Formula & Symmetry & Method & Remark & Heat of formation [eV atom⁻¹] \\
\hline
NiZrGe₄ & P4/mmm, #123 & PET-OMat-S (machine-learned potential) & - & -0.23 \\
MnPtS2 & R-3m & PET-OMat-S (machine-learned potential) & - & -0.41 \\
Au₃PdKC₆N₆ & P312, #149 & LDA & doubtful: it includes the strain energy of another functional's geometry & 0.37 \\
W₃VS₄Te₄ & P3m1, #156 & LDA & doubtful: it includes the strain energy of another functional's geometry & -0.40 \\
Ba4Au8SnBiAs6 & I-42m & PBEsol & - & -0.57 \\
MgNi2Ga & Pm-3m & optB86b-vdW & doubtful: it includes the strain energy of another functional's geometry & -0.34 \\
LaAgIn2Al & I-4m2 & BEEF-vdW & - & -0.27 \\
Ga₂Al₂S₅Se & C2, #5 & mBEEF & - & -0.78 \\
Hg₂MgS₂Se & I4mm, #107 & vdW-DF3-opt2 & - & -0.53 \\
TiMo5NiPt & Pmm2 & HSE06 & - & -0.06 \\
Al₆CoNiPt₂ & P3m1, #156 & optB88-vdW & doubtful: it includes the strain energy of another functional's geometry & -0.78 \\
5H-CrBaO₃ & P3̄m1, #164 & r2SCAN & not the ground state & -2.62 \\
TiIn₂F₆ & P3̄m1, #164 & PET-MAD-S 1.6 (machine-learned potential) & - & -2.90 \\
Mo₂VZrN₄ & P1̄, #2 & r²SCAN+rVV10 & - & -0.99 \\
ReTaTe₄ & Pmma, #51 & optB88-vdW & doubtful: it includes the strain energy of another functional's geometry & -0.11 \\
Sc2TaC2 & C2/c & r²SCAN-L & doubtful: it includes the strain energy of another functional's geometry & -0.74 \\